[LDA] anti-K2NiF4-type Ba₄As₂O: volume per atom = 31.1 Å³ per atom
[PBE+D3(BJ)] ordered MoS₁.₂₅Se₀.₇₅ (Pm, monoclinic): minimum first-shell distance around S = 2.395 angstrom, longest S–neighbour distance in the first coordination sphere = 2.407 angstrom
[optB86b-vdW] LiCl (F-43m): total energy with respect to the NaCl-type structure = 19.58 meV atom⁻¹
[SevenNet-l3i5+D3(BJ) (machine-learned potential)] ordered W₀.₅Mo₀.₅SSe (P-6m2, hexagonal), at 8 GPa: lowest optical phonon frequency at Γ (imaginary shown as negative) = 28.09 cm-1
[SCAN] tetragonal Ruddlesden-Popper Sr₃Hf₂O₇: average electron effective mass = 0.50 m₀
[LDA] Al1 B1 N1 P1 (P-6m2, hexagonal), +1.5% shear strain between [1-100] and [11-20] (remark: without LO-TO splitting): maximum zone-center phonon frequency (no LO-TO splitting) = 1056 cm-1
[PW91] Co-Cu-Al compound CoCu₂Al₃ (Fmm2, orthorhombic): D(E) averaged from about 0.2 eV below to about 0.2 eV above E_F = 0.488 states/eV per atom
[PBE] copper gallium oxide CuGaO₂ (P3m1, trigonal), at 4 GPa: magnetic moment = 0.03 μB/atom